Calculated properties

- amorphous InGaZnO4, O atom (bonded to 1 In, 2 Ga and 1 Zn; 3.54 Å from the defect) at interstitial H (charge +1; as a hydroxyl; nearest metals Ga at 2.3 Å, Ga at 2.4 Å, Zn at 2.6 Å, Zn at 2.6 Å and Ga at 2.9 Å): DFT (r2SCAN) (remark: such values missed their lab check; a learned potential made the glass) nuclear quadrupole coupling constant C_Q of ¹⁷O -3.48 MHz, EFG asymmetry parameter η 0.56